Simulation summary

DFT-r2SCAN predicts that YBiIn2O6 in P-3m1 ((1,1) superlattice) has an atomic volume of 15 Å3/atom.
MACE-MPA-0 (machine-learned potential) gives 2H-SiC in P6_3mc a C44 of 128.2 GPa, a ν_VRH of 0.202, an empirical-model Hv of 24.42 GPa, a longitudinal wave velocity of the polycrystalline aggregate of 11.76 km/s, a polycrystalline shear wave velocity of 7.182 km/s and a Debye temperature derived from elastic moduli of 1074 K. Experimentally, SiC (3C, F-43m) has a Debye temperature of 1200 K (quoted as acoustic-phonon Debye temperature, approximate). Experimentally, SiC (hexagonal, P63mc) has a Vickers hardness of 2500 kgf/mm² (load 50-1000 g). Experimentally, SiC (phase not stated) has a Poisson's ratio of 0.16 (ceramic, hot pressed), a longitudinal speed of sound of 11800 m/s (ceramic, 1.8% porosity) and a transverse speed of sound of 7700 m/s (ceramic, hot-pressed).
DFT-HSE06 predicts that SrCaIr2O6 in C2/m ((2,2) superlattice) has a net magnetization of 0.2 Bohr magnetons per atom.
DFT-r2SCAN predicts that Ta5Ru in C2/m has a mean Ta–neighbor distance (8 nearest neighbors) of 2.824 Å.
optB88-vdW gives Yb2PdPtSb2 in P-4m2 ((1,1) superlattice) a density of states N(E) averaged over approximately EF ± 0.4 eV of 0.699 states/eV per atom.
DFT-PBEsol gives Ta4FeP in P4/mcc an atomic volume of 15 Å3/atom.
DFT-HSE06 gives Ag2Sb2TeSe in Pmc2_1 ((1,1) superlattice) (remark: doubtful: it includes the strain energy of another functional's geometry) a formation energy per atom of -0.1 eV/atom.
DFT-r2SCAN gives Hf4PdCu in Cmmm a computed energy gap of 0.0 eV.
DFT-HSE06 predicts that OsRuAl4 in P21/c (2 + 2 superlattice) has an atomic volume of 14 Å3/atom.
DFT-r2SCAN predicts that TiW in Pm-3m has a density of states N(E) averaged over approximately EF ± 0.4 eV of 1.484 states/eV per atom.
DFT-HSE06 predicts that Re2S2TeSe in Imm2 ((1,1) superlattice) (remark: doubtful) has a computed energy gap of 0.4 eV.
DFT-PBEsol gives HfZrCuAgSn4 in Pm ((2,2) superlattice) an atomic volume of 20 Å3/atom.
PET-OMAD-S (machine-learned potential) predicts that PdAu2Se in Cmcm has a compression modulus of 86 GPa.
optB88-vdW predicts that Cu2InAlS2TeSe in P1 (1 + 1 superlattice) has a conduction-band effective mass of 0.11 m0.
DFT-HSE06 predicts that Y2SeSF2 in P2/m ((1,1) superlattice) has a mean Se–neighbor distance (7 nearest neighbors) of 3.018 Å and a mean S–neighbor distance (7 nearest neighbors) of 2.917 Å.
DFT-r2SCAN predicts that Ir2Sn2SeS in Pc ((2,2) superlattice) has a conduction-band effective mass of 1.75 m0.